First-principles data

compound  space group  case  functional  remark  formation energy E_f [eV]
Mg2Cd2Se3Te  Pmm2  neutral O interstitial, 32-atom cell, from the pure elements  PBE  -  -1.18
tetragonal HfTi2CN2  I4mm  neutral Hf vacancy (V_Hf), 30-atom supercell, elemental reference states  PET-OMat-S (machine-learned potential)  -  4.07
monoclinic AlIn2PAs2  Cm  neutral As on the In site (As_In), 30-atom supercell, elemental reference states  PBEsol+D3  doubtful: it includes the strain energy of another functional's geometry  1.59
cubic aluminum phosphide  -  neutral P vacancy (V_P), 54-atom cell, P-rich growth conditions  PBE  -  4.27
trigonal Si3CGe2  P3m1  neutral C on the Si site (C_Si) (next to 4 Ge), 24-atom supercell, elemental reference states  SCAN  doubtful: it includes the strain energy of another functional's geometry  1.27
CdZnSnGeO6  R3  neutral Ge vacancy, 40-atom cell, from the pure elements  PBE+D3(BJ)  doubtful: it includes the strain energy of another functional's geometry  9.58
Bi5SbSeTe5  P3m1  neutral Bi vacancy (site 1 of 5), 36-atom cell, from the pure elements  MACE-MPA-0+D3(BJ) (machine-learned potential)  -  1.27
PbBi2ZrO6  R3  neutral Pb-on-Bi antisite (site 2 of 2), 30-atom cell, from the pure elements  r2SCAN  doubtful: it includes the strain energy of another functional's geometry  0.46
tetragonal TiTaCN  P4/mmm  neutral Ti vacancy (V_Ti), 32-atom supercell, elemental reference states  AM05  doubtful: it includes the strain energy of another functional's geometry  5.01
gallium selenide  -  neutral Se vacancy (V_Se) in a sheet, 36-atom cell, Se-rich growth conditions  PBEsol  -  2.72
trigonal Si2GeSn  P3m1  neutral Si vacancy (V_Si) (next to 1 Ge and 3 Sn), 36-atom supercell, elemental reference states  PBEsol  doubtful: it includes the strain energy of another functional's geometry  0.88
C15 YIr2  Fd-3m  neutral H interstitial, 24-atom cell, Y-rich  PET-OMAD-S (machine-learned potential)  -  0.11
monoclinic Al2RhRu  Pm  neutral Al vacancy (V_Al) (site 6 of 6), 24-atom supercell, elemental reference states  PET-MAD-S 1.6 (machine-learned potential)  -  4.19
SiGe7  Pmm2  neutral Ge interstitial, 32-atom cell, Si-rich  rVV10  doubtful: it includes the strain energy of another functional's geometry  3.74
orthorhombic Ti3NbC2Si2  Pmm2  neutral Si on the Nb site (Si_Nb), 32-atom supercell, elemental reference states  LDA  doubtful: it includes the strain energy of another functional's geometry  0.22
CuPt-ordered Ga2AsSb  -  neutral As on the Ga site (As_Ga) (next to 1 As and 3 Sb), 28-atom supercell, elemental reference states  PET-OMAD-S (machine-learned potential)  -  1.29
Si4GeC3  P-43m  neutral Ge-on-Si antisite, 32-atom cell, from the pure elements  PBE  -  0.77
Ga5P3AsSb  Cm  neutral P vacancy (site 2 of 3), 30-atom cell, from the pure elements  PBEsol  doubtful  3.26
Ga2NP  P3m1  neutral Cu interstitial, 36-atom cell, from the pure elements  PBE+D3(BJ)  doubtful: it includes the strain energy of another functional's geometry  1.95
PbSi2C3  P63mc  neutral C-on-Si antisite (site 2 of 2), 36-atom cell, from the pure elements  PET-OMat-S (machine-learned potential)  -  4.51
orthorhombic MoW  Cmme  neutral W on the Mo site (W_Mo), 36-atom cell, Mo-rich growth conditions  PBEsol  -  0.01
rutile germanium dioxide  P42/mnm  neutral interstitial Li (Li_i), 24-atom cell, O-rich growth conditions  RPBE  doubtful: it includes the strain energy of another functional's geometry  0.74
trigonal Ga5InN6  P3m1  neutral N vacancy (V_N) (site 5 of 6), 36-atom supercell, elemental reference states  SevenNet-l3i5 (machine-learned potential)  -  4.34
tetragonal Zn4Th  I4/mmm  neutral Zn vacancy (V_Zn) (5-fold site), -1.5% biaxial (001) strain, 25-atom supercell, Th-rich conditions  r2SCAN  -  1.08